{"formula": "TcCCl7", "sg": "Cc", "xc": "r2SCAN+rVV10", "volume [Å³/atom]": 24.1}
{"formula": "ZrC2N4", "sg": "No. 161", "xc": "r2SCAN+rVV10", "volume [Å³/atom]": 9.2}
{"formula": "Ba3Ni3As4", "sg": "No. 12", "xc": "r²SCAN", "volume [Å³/atom]": 24.7}
{"formula": "ordered Hf4.5Zr2.5GeO16", "sg": "No. 111", "xc": "r²SCAN", "volume [Å³/atom]": 11.0}
{"formula": "AgHg2AlSe4", "sg": "No. 121", "xc": "r2SCAN+rVV10", "volume [Å³/atom]": 26.6}
{"formula": "La3Mg3PtGe2", "sg": "No. 189", "xc": "r²SCAN", "volume [Å³/atom]": 24.4}
{"formula": "AuGaZrO4", "sg": "No. 15", "xc": "r²SCAN", "volume [Å³/atom]": 13.6}
{"formula": "V4Mn3Ga", "sg": "Im-3m", "xc": "r²SCAN", "volume [Å³/atom]": 13.8}
{"formula": "In2V2Te5", "sg": "No. 187", "xc": "r2SCAN+rVV10", "volume [Å³/atom]": 30.1}
{"formula": "Ga2SiO3", "sg": "No. 162", "xc": "r²SCAN", "volume [Å³/atom]": 12.5}
{"formula": "Cs2Cr3H10", "sg": "No. 12", "xc": "r²SCAN", "volume [Å³/atom]": 14.2}
{"formula": "NaBaTi5OsO14", "sg": "No. 160", "xc": "r2SCAN+U", "volume [Å³/atom]": 11.3}
{"formula": "V2HF3", "sg": "No. 38", "xc": "r²SCAN", "volume [Å³/atom]": 11.3}
{"formula": "Na2CuCoSe2", "sg": "No. 51", "xc": "r²SCAN", "volume [Å³/atom]": 18.5}
{"formula": "WAl2As4", "sg": "No. 1", "xc": "r2SCAN+rVV10", "volume [Å³/atom]": 20.8}
{"formula": "BaLa2MnO6", "sg": "No. 36", "xc": "r2SCAN+U", "volume [Å³/atom]": 15.6}